[DFT-LDA] YAgAl in Pnma: electronic DOS in a window of about ±0.4 eV centered on the Fermi energy = 0.659 states/eV per atom
[HSE] Co1 Mg1 Ni3 O8 in R3̄m: electronic DOS in a window of about ±0.4 eV centered on the Fermi energy = 0.359 states/eV per atom
[GGA-PBEsol] Fe2 Mn2 Ni5 Pt4 in Cm: electronic DOS in a window of about ±0.4 eV centered on the Fermi energy = 0.955 states/eV per atom, near-E_F spin polarization = -12.36 %, largest local magnetic moment (spin contribution) = 3.273 μ_B
[r²SCAN] Cu1 K7 O4 in Imm2, at the lattice parameters of K₇NaO₄: electronic DOS in a window of about ±0.4 eV centered on the Fermi energy = 0.393 states/eV per atom